Computed values

r2SCAN+rVV10 predicts that rhombohedral Ge4As2Te7 (No. 166) has an electron affinity E_EA of the free-standing monolayer of 4.25 eV, a monolayer thickness excluding van der Waals radii of 20.63 Å, a strain ε of the layer when freed from the bulk of -0.2 %, a bulk interlayer spacing of 23.69 Å and a d_min (interlayer, atom to atom) of 3.90 Å.

r2SCAN+rVV10 gives monoclinic Sn2P2O7 (stannous pyrophosphate) (No. 15) an electron affinity E_EA of the free-standing monolayer of 1.58 eV, a monolayer thickness excluding van der Waals radii of 4.56 Å, a bulk interlayer spacing of 5.82 Å and a d_min (interlayer, atom to atom) of 2.93 Å.

r2SCAN+rVV10 predicts that monoclinic Sn2ZrF8 (No. 12) has an electron affinity E_EA of the free-standing monolayer of 1.93 eV, a monolayer thickness excluding van der Waals radii of 3.19 Å, a bulk interlayer spacing of 5.24 Å and a d_min (interlayer, atom to atom) of 3.11 Å.

r2SCAN+rVV10 gives HfTeS4 (C2/m) an electron affinity E_EA of the free-standing monolayer of 4.67 eV, a monolayer thickness excluding van der Waals radii of 2.95 Å, a strain ε of the layer when freed from the bulk of 0.0 %, a bulk interlayer spacing of 5.86 Å and a d_min (interlayer, atom to atom) of 3.58 Å.

r2SCAN+rVV10 predicts that monoclinic ordered Ga0.5Al0.5F2 (No. 12) has an electron affinity E_EA of the free-standing monolayer of 1.70 eV, a monolayer thickness excluding van der Waals radii of 5.77 Å, a bulk interlayer spacing of 6.29 Å and a d_min (interlayer, atom to atom) of 2.91 Å.

r2SCAN+rVV10 gives C32H28CaO14PbS4 (C2/m) an electron affinity E_EA of the free-standing monolayer of 4.45 eV, a monolayer thickness excluding van der Waals radii of 14.50 Å, a bulk interlayer spacing of 11.68 Å and a d_min (interlayer, atom to atom) of 2.20 Å.

r2SCAN+rVV10 predicts that tetragonal PbIF (lead fluoroiodide) (No. 129) has an electron affinity E_EA of the free-standing monolayer of 4.13 eV, a monolayer thickness excluding van der Waals radii of 6.11 Å, a strain ε of the layer when freed from the bulk of -0.9 %, a bulk interlayer spacing of 8.91 Å and a d_min (interlayer, atom to atom) of 4.19 Å.

r2SCAN+rVV10 predicts that monoclinic CaGeI4 (No. 12) has an electron affinity E_EA of the free-standing monolayer of 3.51 eV, a monolayer thickness excluding van der Waals radii of 3.54 Å, a strain ε of the layer when freed from the bulk of 0.0 %, a bulk interlayer spacing of 6.92 Å and a d_min (interlayer, atom to atom) of 4.19 Å.

r2SCAN+rVV10 gives orthorhombic InScTe3 (No. 36) an electron affinity E_EA of the free-standing monolayer of 4.61 eV, a monolayer thickness excluding van der Waals radii of 8.34 Å, a bulk interlayer spacing of 10.91 Å and a d_min (interlayer, atom to atom) of 4.15 Å.

r2SCAN+U+rVV10 predicts that rhombohedral VSn3Br8 (No. 166) has an electron affinity E_EA of the free-standing monolayer of 3.79 eV, a monolayer thickness excluding van der Waals radii of 3.48 Å, a bulk interlayer spacing of 6.33 Å and a d_min (interlayer, atom to atom) of 3.76 Å.

r2SCAN+rVV10 predicts that rhombohedral Th2H2SeS2 (No. 166) has an electron affinity E_EA of the free-standing monolayer of 4.43 eV, a monolayer thickness excluding van der Waals radii of 7.27 Å, a strain ε of the layer when freed from the bulk of 0.0 %, a bulk interlayer spacing of 10.24 Å and a d_min (interlayer, atom to atom) of 3.78 Å.

r2SCAN+rVV10 gives monoclinic YbBaI4 (No. 10) an electron affinity E_EA of the free-standing monolayer of 2.96 eV, a monolayer thickness excluding van der Waals radii of 3.71 Å, a bulk interlayer spacing of 6.93 Å and a d_min (interlayer, atom to atom) of 4.09 Å.